optB88-vdW//rev-vdW-DF2 gives CH3NCH2(ads) on (Co,Si)-terminated CoSi(100) (Si precoverage = 12.8 atoms/nm²) (1.17 nm² cell) (remark: the same calculation in rev-vdW-DF2 missed its lab check on clean surfaces) an adsorption energy (negative if bound) of -1.87 eV and a change in adsorption energy from the clean surface (positive if weaker) of -0.03 eV. HSE06//r²SCAN+rVV10 predicts that an adsorbed Hf monomer on clean α-Al2O3(0001) (remark: the same calculation in r2SCAN+rVV10 missed its lab check on barriers; the adatom is metastable, as it's lower once it enters or rearranges the surface; it may sink or react before it hops; the program warned about an electronic state; assumes that the spin changes freely along the path) has a hopping diffusion barrier in the easiest direction of 1.546 eV. HSE06-D3(BJ)//r²SCAN+rVV10 predicts that the etch step (*Si)2(*SiH)Si(NH2) + HBr(g) → (*Si)(*SiH)SiBr(NH2) + *SiH (HBr breaking the Si-Si back bond) on Si(100)-(2×1) fully covered by NH2–Si–Si–H dimers, all oriented the same way within the row (1.18 nm² cell) (remark: not checked against measurements; a proton is already shared or passed in the adsorbed state) has an adsorption energy before reaction (negative if bound) of -1.13 eV. DD-r²SCAN gives a vacancy on the Se sublattice in zinc-blende ZnSe (net spin 1 μB at charge +1 and 0 μB at charge 0) (remark: one charge is never the lowest (negative U); one vibration describes it poorly; such barriers missed their lab check, and real ones can be far lower) a classical capture barrier from the configuration-coordinate curves (electron capture at charge +1) of 0.05 eV. r2SCAN predicts that an O atom (bonded to 4 Zn; 3.83 Å from the defect) at interstitial H (charge -1; as a hydroxyl; nearest metals Zn at 2.4 Å, Zn at 2.5 Å, Zn at 2.7 Å, Zn at 2.8 Å and In at 2.8 Å) in amorphous In-Zn oxide (In:Zn = 1:5) (remark: not checked against measurements; a learned potential made the glass; it may ionize in a larger cell; metals trap two of the electrons, and in HSE06 such forms are almost never as stable as charge +1; includes a lasting rearrangement of the glass; without the cell's charged background, about 0.2 eV higher per unit of positive charge; with the core hole its sign may differ) has an initial-state O 1s binding-energy shift (relative to its element's mean in the defect-free film) of -0.62 eV and an initial-state O 1s binding-energy shift (relative to the same atom without the defect) of 0.01 eV. HSE06-D3//r²SCAN+rVV10 predicts that SiH3(NMe2) adsorbed on Ge(100)-(2×1), with one SH and one H on each dimer, and every SH on the same side of the row (coverage 0.78 per nm², intact) (remark: not checked against measurements; at best metastable, as a reacted form is lower in r2SCAN+rVV10) has an adsorption energy (negative if bound) of -0.53 eV. rev-vdW-DF2 predicts that an ordered monolayer of the phosphonic acid C11H23O3P (R-PO(OH)2 → RPO3H* + H*, R = undec-10-enyl, H* on a surface anion) on uncoated AlN(10-10) substrate (2.59 molecules per nm², 2 per cell) (remark: not checked against measurements; protons moved, so the layer isn't quite the equation's product) has a reaction energy per molecule (from the uncoated surface and the gas, negative if favourable) of -7.20 eV and a reaction energy per area (from the uncoated surface and the gas, negative if favourable) of -18.7 eV/nm². r²SCAN+rVV10 predicts that H-passivated 4H-SiC(000-1), one H per surface C, after H→F exchange of 6.1 atoms per nm² (0.98 nm² cell) (remark: a rebuilt layer, which a real surface needn't reach; on the hexagonally stacked one of this polytype's two terraces) has a mean Bader charge before the modification (surface Si bonded to 1 F of the added atoms) of 2.91 e, a mean Bader charge after the modification (surface Si bonded to 1 F of the added atoms) of 3.00 e, a mean length of the intact back bonds to C before the modification (surface Si bonded to 1 F of the added atoms) of 1.873 Å and a mean length of the intact back bonds to C after the modification (surface Si bonded to 1 F of the added atoms) of 1.900 Å. r²SCAN with half a core hole predicts that an O atom (neighbours Ga at 1.86 Å (which has 4 O), In at 2.14 Å (6 O), Zn at 2.15 Å (5 O), In at 2.17 Å (6 O)) in a-InGaZnO (In:Ga:Zn = 3:1:1) (defect-free, quenched sample 8, 1 eV broadening, energy scale calibrated to ZnO's measured peak) (remark: such values missed their lab check; a learned potential made the glass) has an onset of the O K-edge absorption (where the cross-section reaches 0.25 Mb) of 532.57 eV, a centroid of the O K-edge absorption (over 528 to 548 eV) of 538.74 eV, a peak energy of the O K-edge absorption (1st of 2 peaks) of 536.1 eV and a peak energy of the O K-edge absorption (2nd of 2 peaks) of 539.2 eV. r²SCAN+rVV10 predicts that substitutional Cr on the W site in freestanding 2H-WTe2 monolayer has a most stable charge with Fermi level in mid gap of 0.00 e. binary-encounter-Bethe (BEB) theory on G0W0 levels//ωB97X-D3(BJ) gives gaseous SnFBr2 (name: dibromofluorotin) (remark: not checked against measurements) a total electron-impact ionization cross section at 10 eV of 0.0209 Å², a total electron-impact ionization cross section at 12 eV of 0.458 Å², a total electron-impact ionization cross section at 15 eV of 2.43 Å², a total electron-impact ionization cross section at 20 eV of 5.65 Å², a total electron-impact ionization cross section at 30 eV of 9.65 Å² and a total electron-impact ionization cross section at 50 eV of 12.5 Å². harmonic transition-state theory on r²SCAN+rVV10//rev-vdW-DF2 predicts that the reaction Rh(cod)(Cp)* + O* → Rh(cyclo[CH2CH2CHCHCH2CHCHCH])(Cp)* + OH* on Rh(100) (cod: 1,5-cyclooctadiene) (remark: the same calculation in rev-vdW-DF2 missed its lab check on barriers; an adsorbate's ring lies on the surface, and has nearly left its metal; a lower path, on which other bonds change too, may exist) has a log10 of the backward rate constant in s⁻¹ (300 °C, per site at unit coverages) of -18.7. harmonic transition-state theory on rev-vdW-DF2 predicts that the reaction Al(CH3)F2* → AlF2* + CH3* on Pt(111) (remark: this method missed its lab check on barriers) has a log10 of the backward rate constant in s⁻¹ (300 °C, per site at unit coverages) of 8.4 and a log10 of the reaction probability per collision from the gas (300 °C) of 0.0. rev-vdW-DF2 on r²SCAN+rVV10 geometries gives the reaction Mg-O + NH3 → Mg-NH2 + H-O of one molecule with one Mg-O bond in non-crystalline MgSiO3 (at one 2.09 Å bond picked as typical, with the attacked Mg bonded to 5 O, and the leaving O to 1 Si and 3 Mg at angles of 91°, 95° and 104° to the bond) (remark: not checked against measurements; a learned potential made the glass; other bonds change too; the search is unsure in glasses with a metal) an energy of the molecule beside the bond before it reacts (relative to the free gas and the empty glass) of 1.94 eV. HSE06 ΔSCF on r²SCAN+rVV10 geometries predicts that a Cl atom (bonded to Si, and to Zr of the surface) of intact adsorbed SiH2Cl2 on bare monoclinic ZrO2(-111) (coverage 0.75 per nm²) (remark: not checked against measurements; at best metastable, as a reacted form is lower) has a core-level Cl 2p3/2 binding-energy shift (relative to Cl bonded to Si in gaseous SiH2Cl2) of -1.99 eV. a mean-field microkinetic model on RPBE//rev-vdW-DF2 (worse than guessing on published processes) predicts that three-reactant thermal ALD of iridium on the Ir(111) facet, with an Ir(CH2CHCH2)(CO)3 dose, then a CH3CH2I dose, then a H2 dose (doses: 10 Pa for 2 s then 100 Pa for 10 s then 100 Pa for 10 s, with 5 s purges) (remark: this model missed its lab check; the model has no sink for the precursor's carbon, so any that stays limits growth; no growth of Ir; that may be false, as this functional puts deposition too far uphill) has a net Ir growth per cycle (100 °C) of 0.00 atoms/nm². RPBE on r²SCAN geometries gives Be migration by the vacancy mechanism in Ti2CN [I41/amd] (an ordered alloy, on Ti's site, paired with a vacancy of Ti) (remark: not checked against measurements) a solute-vacancy binding energy (positive if they attract) of 0.04 eV. PBEsol ΔSCF on r²SCAN+rVV10 geometries predicts that a surface Hf atom (bonded to 7 O; 2.0 Å below the adsorbate-free surface's top heavy atom) beside intact adsorbed Hf(NEtMe)4 on hydroxylated monoclinic HfO2(-111), with 2.3 terminal OH, 2.3 bridging OH and 2.3 H2O per nm² (coverage 0.76 per nm²) (remark: its lab check passed, but had no case like this; at best metastable, as a reacted form is lower; a bond of the surface opens; less sure for a transition metal in a compound) has a core-level Hf 4f7/2 binding-energy shift (relative to the substrate's own line) of 0.21 eV. LAK on r²SCAN geometries gives an O atom (bonded to 2 Ga at 1.78 to 1.83 Å) in amorphous Ga2O3 (a-Ga2O3) (defect-free, quenched sample 7) (remark: such values missed their lab check; a learned potential made the glass) a quadrupole coupling C_Q of ¹⁷O of 4.56 MHz. PBEsol predicts that the band of the scissor of NH2 bonded to Ga (2 modes per cell) at the reacting site after the step N-H* + HfCl4 → N-HfCl3* + HCl on (10-10) face of GaN whose topmost Ga atoms each carry one NH2 and whose topmost N atoms each carry one H (1.0 nm² cell) (remark: not checked against measurements; the product may have lower forms) has an infrared intensity (per cell, field normal to the surface) of 6.2 km/mol. r²SCAN+rVV10//rev-vdW-DF2 predicts that the reaction N2H4* + I* → NH2NH* + HI* on N-terminated ε-TaN(10-11) (remark: not checked against measurements) has a reaction energy (each species adsorbed separately) of 1.18 eV. RPBE + harmonic transition-state theory on rescaled r²SCAN geometries and vibrations predicts that P diffusing interstitially in NbSi2 (niobium disilicide) [P6222] (on the way P takes a site of Si and pushes that atom out, in the fastest direction, along [001]) (remark: not checked against measurements; one saddle of the network is mostly a move of host atoms, with an assumed prefactor; most of the impurity would be trapped at vacancies, so a measured diffusivity would be lower) has a log10 of the diffusivity in m²/s (100 °C) of -15.2, a log10 of the diffusivity in m²/s (400 °C) of -11.3, a log10 of the diffusivity in m²/s (800 °C) of -9.5, an activation energy of diffusion (Arrhenius slope at 400 °C) of 0.64 eV and a log10 of the diffusion prefactor D0 in m²/s (400 °C) of -6.5. r²SCAN+rVV10 gives the band of the umbrella of CH3 bonded to Si (3 modes per cell) at the reacting site after the step SiMe3(NMe2) → SiMe3* + NMe2* on uncovered (110) face of copper (1.1 nm² cell) (remark: such values missed their lab check in r2SCAN+rVV10; the product may have lower forms) a harmonic wavenumber of the band's lowest mode of 1234 cm-1 and a harmonic wavenumber of the band's highest mode of 1248 cm-1. transition-state theory on r²SCAN+rVV10 gives the reaction O-Si(NMe2)3* + NH3 → O-Si(NH2)(NMe2)2* + HNMe2 (co-reactant's ligand exchange; following O-H* + Si(NMe2)4 → O-Si(NMe2)3* + HNMe2; the grafted Si is bonded to one O of the surface) on α-cristobalite SiO2(101) with a single-silanol surface concentration of 4.9 × 10¹⁴ cm⁻² (1.63 nm² cell) (remark: this method missed its lab check on barriers; a higher saddle may lie on the way) a log10 of the rate constant of crossing the barrier in s⁻¹ (from the adsorbed state, 300 °C) of -2.7 and a log10 of the rate constant of crossing the barrier in s⁻¹ (from the adsorbed state, 400 °C) of -0.8. LDA gives wurtzite GaN with Zn on 8.33% of the cation sites and Hf on 8.33% of the cation sites ((0001) film at 0% biaxial strain, one quasi-random Ga40Zn4Hf4N48 cell, uniform polarization reversal through the layered hexagonal structure) (remark: not checked against measurements) a switching barrier of 450.5 meV per formula unit, an energy of the reversed state relative to the start, with the dopants left in place of 0.5 meV per formula unit and a spontaneous polarization (half the charge switched along c) of 130.0 μC/cm². RPBE gives an isolated Cr adatom on the clean (010) surface of NiSi (space group Pnma, shortest axis b) (remark: the same calculation in r2SCAN+rVV10 missed its lab check on barriers; the adatom is metastable, as it's lower once it enters or rearranges the surface; the thin slab distorts; the surface is metastable, as it has a lower form) a hopping diffusion barrier in the easiest direction of 0.842 eV and a hopping diffusion barrier in the second easiest direction of 1.415 eV. DD-RSH-CAM predicts that Li on Ce's site in ceria (CeO2) [Fm-3m] has a distance from the Li atom to its nearest neighbour, O (charge +1) of 1.91 Å, a displacement of the Li atom from the lattice site (charge +1) of 0.92 Å, a distance from the Li atom to its nearest neighbour, O (charge 0) of 1.98 Å, a displacement of the Li atom from the lattice site (charge 0) of 0.59 Å, a distance from the Li atom to its nearest neighbour, O (charge -3) of 2.44 Å and a displacement of the Li atom from the lattice site (charge -3) of 0.06 Å. PBE0-D3(BJ) on r²SCAN+rVV10 geometries predicts that the reaction Ti-O + H2 → Ti-H + H-O of one molecule with one Ti-O bond in non-crystalline SrTiO3 (at one 1.99 Å bond picked as typical, with the attacked Ti bonded to 5 O, and the leaving O to 2 Ti and 2 Sr at angles of 86°, 97° and 101° to the bond) (remark: not checked against measurements; a learned potential made the glass; the search is unsure in glasses with a metal) has an energy of the molecule beside the bond before it reacts (relative to the free gas and the empty glass) of 0.48 eV. ωB97M-V/SMD//B3LYP-D4 predicts that the second transition state for Cd–Se bond cleavage in Cd(OH)(H2O)2-SeH (CdSe cluster model) by HF in aqueous solution (3 further explicit waters, etchant at 1 mol/L, a path on which the metal first binds the new group; at this point: Cd-O forms and Cd-Se breaks) has a Cd-Se Wiberg bond order (bond to the leaving group) of 0.07, an intrinsic atomic orbital charge on the central Cd of 1.57 e, an intrinsic atomic orbital charge on the leaving Se of -0.82 e and a Cd-O Wiberg bond order (forming bond) of 0.09. PBEsol on rescaled r²SCAN geometries predicts that interstitial F in Ti2AlC [P63/mmc] (most stable site, F next to 3 Al and 2 Ti, F taken from HF with release of H2) (remark: not checked against measurements) has a solution energy (without zero-point energy) of -0.19 eV and a solution energy (with zero-point energy from r2SCAN) of -0.27 eV. a mean-field microkinetic model on optB88-vdW//rev-vdW-DF2 (worse than guessing on published processes) gives thermal ALD of Ru on Ru(0001) from Ru(CO)5, then H2 (doses: 10 Pa for 2 s then 100 Pa for 10 s, with 5 s purges) (remark: this model missed its lab check; the model has no sink for the precursor's carbon, so any that stays limits growth; unlimited, CVD-like growth from an endless supply of gas) a net Ru growth per cycle (100 °C) of 5.5 atoms/nm². HSE06 ΔSCF predicts that an N atom (bonded to 3 Si at 1.69 to 1.78 Å; 0.0 Å from the defect's centre; 0.2 Å into the Si0.75Ge0.25 from the interface) at an N dangling bond (backed by two Si) (charge +1; 0.2 Å into the Si0.75Ge0.25 from the interface) in a stack of nitrided SiO2 on Si0.75Ge0.25(110) pseudomorphically strained to Si (remark: atoms' shifts narrowly missed their lab check; one small model of the interface; the defect has rebonded away from its first site) has a core-level N 1s binding-energy shift (relative to the same atom without the defect) of 0.70 eV.